Simulation summary

## amorphous indium gallium zinc oxide with an atomic ratio of In:Ga:Zn = 1:1:2, O atom (bonded to 1 In, 1 Ga and 1 Zn; 2.66 Å from the defect) at interstitial H (charge -1; as H on metal; nearest metals Ga at 1.6 Å, In at 2.2 Å, Zn at 2.6 Å, Zn at 2.7 Å and Ga at 3.6 Å)
LAK on r2SCAN geometries results
remark: such values missed their lab check; a learned potential made the glass; usually not the lowest form at this charge; includes a lasting rearrangement of the glass
quadrupole coupling C_Q of ¹⁷O: 3.90 MHz

## α-alumina, germanium-calcium pair (Ge$_{\mathrm{Al}}$–Ca$_{\mathrm{Al}}$), charge -1, spin 1/2, about C3 symmetry, nucleus: Ca with 6 O at 2.07 to 2.29 Å, part of the defect, 2.88 Å from the atom with the most spin
DD-PBE0 on HSE06 geometries results
remark: this charge is never the stable one; the isotropic part lacks core polarization
isotropic ⁴³Ca hyperfine coupling a: 0.73 MHz
axial ⁴³Ca hyperfine coupling b (A∥ = a + 2b): -0.11 MHz